Relaxed structures from a DFT study of Nb on Si's site at the 30° Shockley partial in Si (Fd-3m)

They can include metastable forms and reference structures, such as a clean host or a free molecule. Learned potentials proposed many of the starting structures, and made any amorphous part.

The defect in the dipole's cell (NbSi575, net moment 1 μB), relaxed in r2SCAN:
576
Lattice="20.5541 -18.8822 0.9265 19.5229 18.8822 -0.7957 0 0 15.3992" pbc="T T T"
Si 11.991 9.038 -0.317
Si 25.379 6.674 -0.173
Si 25.361 9.018 -0.183
Si 14.23 9.82 -0.201
Si 27.584 9.773 -0.233
Si 14.256 12.19 -0.18
Si 20.991 2.74 -0.052
Si 16.541 3.533 -0.083
Si 23.19 3.534 -0.085
Si 16.493 5.891 -0.15
Si 23.167 5.885 -0.122
Si 18.719 6.67 -0.121
Si 18.703 9.026 -0.137
Si 20.927 9.807 -0.132
Si 20.939 12.163 -0.104
Si 23.16 12.946 -0.129
Si 16.5 12.958 -0.115
Si 23.196 15.302 -0.065
Si 16.56 15.318 -0.042
Si 18.804 16.109 -0.018
Si 12.376 -0.419 0.142
Si 18.908 -0.399 0.084
Si 14.546 0.386 0.069
Si 21.112 0.387 0.064
Si 12.42 -2.789 0.268
Si 25.759 -2.736 0.255
Si 28.09 -6.647 0.405
Si 10.289 -6.053 0.44
Si 10.283 -3.742 0.439
Si 30.324 -5.816 0.508
Si 30.326 -3.42 0.451
Si 8.057 -6.766 0.571
Si 5.881 -2.781 0.674
Si 32.591 -2.674 0.828
Si 5.955 -0.399 0.85
Si 3.793 0.408 0.94
Si 39.557 -0.406 1.065
Si 37.368 0.402 1.116
Si 4.071 2.763 1.161
Si 6.337 3.53 1.242
Si 32.833 -0.317 1.271
Si 33.234 3.619 1.35
Si 6.38 5.897 1.318
Si 31.043 2.935 1.374
Si 33.149 5.948 1.472
Si 8.627 6.654 1.518
Si 10.875 9.853 1.58
Si 9.187 -0.634 1.718
Si 10.948 2.692 1.681
Si 26.484 3.57 1.729
Si 13.132 5.882 1.681
Si 26.509 5.911 1.738
Si 28.76 6.585 1.695
Si 15.353 9.037 1.737
Si 28.708 8.955 1.664
Si 24.304 2.745 1.832
Si 13.169 3.517 1.763
Si 19.836 5.881 1.813
Si 15.362 6.673 1.759
Si 22.053 6.664 1.803
Si 22.035 9.016 1.789
Si 17.587 9.813 1.784
Si 24.253 9.793 1.754
Si 24.255 12.142 1.777
Si 17.606 12.173 1.812
Si 19.837 12.954 1.829
Si 24.474 0.397 1.939
Si 17.668 2.742 1.865
Si 19.884 3.527 1.87
Si 19.889 15.312 1.9
Si 22.115 16.106 1.883
Si 15.59 -0.406 2.043
Si 22.269 -0.399 1.982
Si 28.858 -0.332 1.964
Si 11.244 0.363 2.037
Si 17.794 0.389 2.006
Si 17.977 -16.112 2.086
Si 20.202 -15.316 2.074
Si 20.248 -12.959 2.147
Si 20.175 -3.535 2.114
Si 15.719 -2.762 2.129
Si 22.392 -2.75 2.12
Si 15.835 -12.155 2.194
Si 22.477 -12.174 2.165
Si 15.826 -9.81 2.226
Si 22.492 -9.813 2.195
Si 18.041 -9.025 2.19
Si 24.724 -9.031 2.244
Si 18.016 -6.674 2.179
Si 24.714 -6.666 2.224
Si 13.565 -5.924 2.244
Si 20.232 -5.889 2.17
Si 13.523 -3.568 2.194
Si 26.908 -3.504 2.223
Si 30.905 0.719 2.186
Si 26.945 -5.872 2.302
Si 9.171 -2.895 2.329
Si 29.135 -2.674 2.315
Si 29.202 -9.843 2.403
Si 11.383 -9.099 2.354
Si 11.373 -6.756 2.374
Si 31.449 -6.643 2.466
Si 6.947 -5.973 2.504
Si 6.964 -3.632 2.547
Si 33.695 -5.881 2.658
Si 33.736 -3.511 2.733
Si 7.259 0.361 2.698
Si 36.012 -2.764 2.815
Si 2.722 -0.407 2.858
Si 0.533 0.401 2.909
Si 36.293 -0.411 3.036
Si 34.131 0.404 3.122
Si 7.48 2.704 3.149
Si 34.207 2.776 3.286
Si 31.964 6.602 3.415
Nb 29.823 2.859 3.533
Si 9.748 3.434 3.536
Si 9.753 5.828 3.477
Si 11.991 9.038 3.533
Si 29.824 5.548 3.559
Si 11.986 6.655 3.578
Si 14.228 9.826 3.648
Si 27.592 9.776 3.584
Si 14.311 2.734 3.729
Si 27.365 2.827 3.75
Si 16.488 5.886 3.7
Si 23.175 5.883 3.726
Si 18.715 6.667 3.729
Si 25.389 6.665 3.678
Si 18.703 9.025 3.711
Si 25.369 9.014 3.666
Si 20.928 9.807 3.716
Si 14.249 12.198 3.67
Si 20.945 12.164 3.742
Si 23.168 12.947 3.716
Si 16.494 12.961 3.739
Si 21.014 2.74 3.803
Si 16.534 3.527 3.768
Si 23.221 3.53 3.778
Si 16.548 15.32 3.815
Si 23.217 15.305 3.779
Si 18.79 16.109 3.838
Si 18.947 -0.401 3.921
Si 25.533 -0.376 3.913
Si 14.434 0.383 3.949
Si 21.151 0.387 3.902
Si 27.715 0.448 3.866
Si 21.286 -16.114 3.992
Si 16.894 -15.308 4.037
Si 23.527 -15.32 4.019
Si 19.047 -2.757 4.028
Si 12.223 -0.436 4.047
Si 16.924 -12.952 4.105
Si 23.581 -12.96 4.093
Si 19.144 -12.169 4.081
Si 19.15 -9.812 4.112
Si 21.374 -9.029 4.117
Si 21.353 -6.671 4.104
Si 16.89 -5.91 4.105
Si 23.579 -5.888 4.133
Si 16.839 -3.554 4.053
Si 23.526 -3.53 4.069
Si 12.413 -2.784 4.122
Si 25.748 -2.728 4.111
Si 25.822 -12.183 4.16
Si 12.482 -9.923 4.238
Si 25.847 -9.814 4.183
Si 14.688 -9.075 4.161
Si 14.679 -6.716 4.154
Si 28.085 -9.03 4.3
Si 28.093 -6.648 4.254
Si 10.245 -5.933 4.291
Si 10.225 -3.57 4.299
Si 30.342 -3.434 4.298
Si 8.051 -6.754 4.406
Si 30.329 -5.825 4.354
Si 5.922 -2.801 4.513
Si 6.136 -0.437 4.636
Si 32.618 -2.704 4.654
Si 3.93 0.39 4.743
Si 30.9 0.718 4.846
Si 32.948 -0.358 4.998
Si 39.498 -0.405 4.953
Si 37.306 0.4 5.018
Si 4.09 2.755 4.999
Si 6.351 3.52 5.075
Si 6.389 5.89 5.159
Si 33.209 3.642 5.258
Si 33.148 5.969 5.318
Si 28.742 6.602 5.429
Si 8.633 6.651 5.363
Si 10.874 9.852 5.43
Si 10.921 2.678 5.545
Si 13.123 5.872 5.533
Si 28.7 8.965 5.476
Si 13.154 3.502 5.616
Si 26.502 5.912 5.607
Si 15.356 6.666 5.608
Si 22.054 6.663 5.65
Si 15.351 9.031 5.583
Si 22.034 9.015 5.637
Si 17.586 9.809 5.632
Si 24.252 9.791 5.6
Si 24.25 12.139 5.628
Si 28.975 -0.327 5.743
Si 17.673 2.744 5.71
Si 24.273 2.744 5.748
Si 31.055 2.906 5.66
Si 19.888 3.528 5.717
Si 26.442 3.573 5.734
Si 19.837 5.882 5.66
Si 17.61 12.168 5.657
Si 19.841 12.953 5.675
Si 19.897 15.31 5.741
Si 22.126 16.106 5.722
Si 15.626 -0.407 5.847
Si 17.82 0.39 5.826
Si 24.436 0.395 5.839
Si 17.966 -16.113 5.948
Si 20.193 -15.316 5.929
Si 22.24 -0.403 5.857
Si 20.242 -12.958 6
Si 15.838 -12.151 6.047
Si 22.472 -12.17 6.018
Si 22.491 -9.81 6.046
Si 18.041 -9.024 6.041
Si 18.013 -6.674 6.032
Si 20.229 -5.891 6.022
Si 13.529 -3.571 6.038
Si 20.17 -3.537 5.967
Si 15.725 -2.763 5.969
Si 22.385 -2.754 5.975
Si 11.088 0.344 5.986
Si 15.826 -9.807 6.077
Si 24.724 -9.028 6.095
Si 24.717 -6.663 6.073
Si 13.57 -5.927 6.081
Si 26.951 -5.867 6.149
Si 26.919 -3.497 6.071
Si 29.155 -2.671 6.149
Si 11.382 -9.106 6.16
Si 11.376 -6.763 6.165
Si 29.203 -9.846 6.251
Si 31.445 -6.646 6.318
Si 9.145 -2.884 6.303
Si 6.941 -5.976 6.35
Si 6.946 -3.636 6.423
Si 33.689 -5.881 6.515
Si 33.729 -3.51 6.595
Si 7.095 0.39 6.649
Si 35.996 -2.759 6.674
Si 2.783 -0.407 6.654
Si 0.591 0.399 6.717
Si 36.151 -0.395 6.925
Si 9.143 -0.63 6.958
Si 33.941 0.428 7.02
Si 7.452 2.722 7.018
Si 34.2 2.78 7.169
Si 9.746 5.833 7.33
Si 32.029 6.712 7.272
Si 9.733 3.442 7.391
Si 29.813 5.94 7.4
Si 11.982 6.655 7.428
Si 11.991 9.036 7.381
Si 27.58 9.779 7.408
Si 29.814 3.601 7.495
Si 16.493 5.892 7.549
Si 25.375 6.675 7.532
Si 25.36 9.019 7.518
Si 14.23 9.82 7.495
Si 14.256 12.189 7.515
Si 14.325 2.735 7.574
Si 27.642 2.764 7.587
Si 16.542 3.534 7.616
Si 23.163 5.885 7.58
Si 18.719 6.67 7.578
Si 18.703 9.026 7.562
Si 20.928 9.807 7.566
Si 20.939 12.163 7.593
Si 23.16 12.945 7.567
Si 16.501 12.957 7.583
Si 23.196 15.301 7.632
Si 25.615 -0.391 7.746
Si 27.822 0.422 7.67
Si 20.983 2.739 7.668
Si 23.178 3.535 7.658
Si 16.561 15.316 7.655
Si 18.805 16.108 7.681
Si 21.299 -16.115 7.833
Si 12.377 -0.419 7.838
Si 18.908 -0.4 7.783
Si 14.547 0.386 7.767
Si 21.111 0.387 7.765
Si 16.895 -15.315 7.903
Si 23.538 -15.323 7.858
Si 23.587 -12.963 7.937
Si 19.139 -12.172 7.934
Si 16.836 -3.541 7.905
Si 23.528 -3.533 7.917
Si 19.043 -2.753 7.88
Si 16.918 -12.959 7.96
Si 25.828 -12.19 8.004
Si 19.148 -9.815 7.962
Si 25.848 -9.82 8.03
Si 14.706 -9.038 8.012
Si 21.372 -9.03 7.968
Si 14.681 -6.689 8.007
Si 21.354 -6.673 7.953
Si 16.891 -5.895 7.956
Si 23.58 -5.89 7.982
Si 12.42 -2.789 7.963
Si 25.753 -2.74 7.958
Si 12.492 -9.826 8.09
Si 28.085 -9.034 8.148
Si 28.089 -6.652 8.104
Si 10.289 -6.054 8.127
Si 10.284 -3.743 8.131
Si 8.055 -6.762 8.241
Si 30.323 -5.827 8.206
Si 30.33 -3.435 8.152
Si 5.881 -2.781 8.367
Si 32.601 -2.706 8.526
Si 5.957 -0.399 8.546
Si 3.794 0.407 8.637
Si 39.556 -0.407 8.762
Si 37.366 0.399 8.811
Si 4.075 2.762 8.856
Si 6.34 3.529 8.94
Si 32.822 -0.364 8.966
Si 6.381 5.895 9.017
Si 33.123 3.612 9.119
Si 33.138 5.948 9.175
Si 8.628 6.652 9.217
Si 28.69 6.737 9.321
Si 28.682 9.066 9.336
Si 10.876 9.848 9.28
Si 9.187 -0.635 9.414
Si 10.947 2.691 9.379
Si 30.916 2.876 9.39
Si 13.132 5.883 9.38
Si 26.498 5.904 9.445
Si 15.353 9.038 9.436
Si 13.168 3.518 9.461
Si 26.529 3.551 9.508
Si 19.834 5.884 9.513
Si 15.362 6.674 9.458
Si 22.052 6.668 9.504
Si 22.034 9.019 9.489
Si 17.587 9.813 9.483
Si 24.251 9.8 9.452
Si 24.254 12.147 9.474
Si 17.606 12.172 9.511
Si 19.838 12.954 9.528
Si 17.661 2.745 9.568
Si 24.331 2.748 9.564
Si 19.873 3.529 9.58
Si 19.891 15.31 9.598
Si 22.118 16.104 9.581
Si 15.592 -0.402 9.742
Si 22.261 -0.399 9.684
Si 28.825 -0.374 9.661
Si 11.244 0.363 9.735
Si 17.796 0.392 9.705
Si 24.463 0.396 9.652
Si 17.99 -16.117 9.795
Si 20.211 -15.318 9.776
Si 20.249 -12.961 9.847
Si 20.174 -3.535 9.814
Si 15.722 -2.756 9.828
Si 22.391 -2.751 9.821
Si 15.828 -12.158 9.899
Si 22.477 -12.176 9.865
Si 15.824 -9.809 9.926
Si 22.49 -9.817 9.895
Si 18.04 -9.026 9.89
Si 24.722 -9.036 9.944
Si 18.015 -6.674 9.878
Si 24.709 -6.674 9.923
Si 13.57 -5.91 9.941
Si 20.232 -5.889 9.869
Si 13.525 -3.557 9.891
Si 26.9 -3.521 9.923
Si 11.387 -9.068 10.044
Si 26.939 -5.885 10.002
Si 9.172 -2.896 10.024
Si 29.124 -2.7 10.008
Si 30.891 0.61 9.961
Si 29.202 -9.846 10.102
Si 11.375 -6.732 10.068
Si 31.451 -6.651 10.165
Si 6.948 -5.974 10.188
Si 6.965 -3.633 10.239
Si 33.7 -5.897 10.359
Si 33.747 -3.533 10.433
Si 7.26 0.357 10.397
Si 36.016 -2.77 10.514
Si 2.724 -0.409 10.555
Si 0.536 0.399 10.605
Si 36.296 -0.416 10.73
Si 34.131 0.388 10.814
Si 7.48 2.701 10.849
Si 34.214 2.768 10.988
Si 32.031 6.719 11.118
Si 9.748 3.432 11.236
Si 29.785 3.732 11.237
Si 9.753 5.827 11.177
Si 29.788 6.037 11.245
Si 11.991 9.037 11.234
Si 11.986 6.654 11.279
Si 27.575 9.82 11.286
Si 14.306 2.736 11.429
Si 27.649 2.775 11.423
Si 16.487 5.888 11.401
Si 23.174 5.887 11.427
Si 18.714 6.67 11.429
Si 25.385 6.678 11.377
Si 18.702 9.027 11.412
Si 25.364 9.027 11.367
Si 14.228 9.823 11.351
Si 20.928 9.81 11.417
Si 14.251 12.194 11.375
Si 20.946 12.166 11.443
Si 23.17 12.949 11.417
Si 16.496 12.958 11.439
Si 21.012 2.744 11.506
Si 16.526 3.529 11.469
Si 23.219 3.533 11.483
Si 16.551 15.317 11.514
Si 23.218 15.306 11.479
Si 18.793 16.107 11.537
Si 18.949 -0.395 11.623
Si 25.521 -0.393 11.62
Si 14.434 0.385 11.649
Si 21.151 0.391 11.605
Si 27.694 0.409 11.556
Si 21.302 -16.117 11.687
Si 16.899 -15.311 11.733
Si 23.538 -15.322 11.716
Si 19.053 -2.749 11.729
Si 12.223 -0.433 11.746
Si 16.927 -12.956 11.804
Si 23.584 -12.961 11.793
Si 19.146 -12.17 11.78
Si 19.149 -9.814 11.811
Si 21.372 -9.031 11.817
Si 21.351 -6.674 11.803
Si 16.902 -5.893 11.804
Si 23.576 -5.894 11.832
Si 16.846 -3.54 11.753
Si 23.522 -3.538 11.768
Si 12.414 -2.779 11.822
Si 25.742 -2.74 11.81
Si 25.824 -12.184 11.86
Si 12.509 -9.834 11.94
Si 25.847 -9.816 11.882
Si 14.715 -9.03 11.861
Si 14.693 -6.682 11.854
Si 28.086 -9.034 12
Si 28.093 -6.653 11.953
Si 10.245 -5.922 11.992
Si 10.225 -3.562 11.999
Si 30.345 -3.444 11.993
Si 8.042 -6.723 12.108
Si 30.331 -5.832 12.052
Si 5.926 -2.81 12.214
Si 6.138 -0.443 12.336
Si 32.632 -2.726 12.354
Si 3.932 0.386 12.443
Si 30.939 0.605 12.413
Si 39.504 -0.408 12.65
Si 32.997 -0.396 12.715
Si 37.314 0.398 12.71
Si 4.094 2.752 12.7
Si 6.353 3.519 12.776
Si 33.148 3.62 12.928
Si 6.389 5.889 12.859
Si 30.947 2.865 13.019
Si 33.147 5.954 13.015
Si 8.633 6.651 13.063
Si 10.874 9.853 13.132
Si 10.919 2.678 13.246
Si 13.122 5.872 13.235
Si 28.69 6.739 13.201
Si 28.683 9.067 13.202
Si 13.151 3.502 13.318
Si 26.531 3.553 13.343
Si 26.497 5.905 13.298
Si 15.355 6.666 13.31
Si 15.352 9.031 13.286
Si 22.034 9.018 13.338
Si 17.586 9.809 13.334
Si 24.251 9.798 13.303
Si 24.25 12.144 13.331
Si 28.991 -0.349 13.405
Si 17.667 2.746 13.408
Si 24.333 2.749 13.413
Si 19.879 3.53 13.413
Si 19.837 5.885 13.36
Si 22.055 6.667 13.35
Si 17.61 12.169 13.359
Si 19.841 12.953 13.376
Si 19.897 15.31 13.443
Si 22.127 16.106 13.423
Si 15.626 -0.403 13.547
Si 17.82 0.393 13.527
Si 24.44 0.397 13.539
Si 17.994 -16.117 13.628
Si 20.212 -15.316 13.62
Si 22.244 -0.399 13.56
Si 20.247 -12.958 13.697
Si 15.834 -12.154 13.742
Si 22.475 -12.17 13.717
Si 22.492 -9.81 13.746
Si 18.042 -9.024 13.741
Si 18.014 -6.672 13.732
Si 20.231 -5.889 13.722
Si 13.531 -3.561 13.74
Si 20.173 -3.535 13.667
Si 15.727 -2.757 13.67
Si 22.388 -2.751 13.674
Si 11.087 0.343 13.688
Si 15.826 -9.806 13.776
Si 24.724 -9.029 13.795
Si 24.716 -6.665 13.772
Si 13.575 -5.913 13.784
Si 26.95 -5.871 13.848
Si 26.917 -3.504 13.767
Si 29.152 -2.681 13.839
Si 11.389 -9.074 13.873
Si 11.379 -6.738 13.872
Si 29.203 -9.846 13.952
Si 31.445 -6.644 14.021
Si 9.145 -2.885 14.008
Si 6.943 -5.98 14.069
Si 6.947 -3.639 14.132
Si 33.69 -5.882 14.221
Si 33.729 -3.51 14.306
Si 35.999 -2.761 14.374
Si 2.783 -0.407 14.355
Si 0.591 0.399 14.418
Si 7.094 0.387 14.351
Si 36.173 -0.4 14.624
Si 9.142 -0.631 14.662
Si 33.974 0.429 14.718
Si 7.451 2.72 14.72
Si 34.238 2.781 14.797
Si 29.833 3.588 14.953
Si 9.745 5.833 15.031
Si 32.034 6.708 14.965
Si 9.732 3.442 15.093
Si 29.821 5.928 15.075
Si 11.982 6.656 15.13
Si 27.857 0.43 15.347
Si 14.324 2.735 15.276
Si 27.667 2.769 15.25
Si 25.64 -0.386 15.436
Si 21.3 -16.114 15.534
Si 16.92 -15.311 15.565
Si 23.539 -15.323 15.558
Si 23.588 -12.962 15.636
Si 19.144 -12.169 15.63
Si 16.837 -3.541 15.605
Si 23.532 -3.529 15.616
Si 19.044 -2.752 15.58
Si 16.924 -12.956 15.651
Si 25.829 -12.189 15.704
Si 19.151 -9.813 15.661
Si 25.849 -9.818 15.73
Si 14.708 -9.039 15.712
Si 21.375 -9.028 15.667
Si 14.681 -6.689 15.707
Si 21.357 -6.67 15.653
Si 16.891 -5.895 15.656
Si 23.583 -5.887 15.681
Si 12.495 -9.83 15.793
Si 28.086 -9.031 15.849
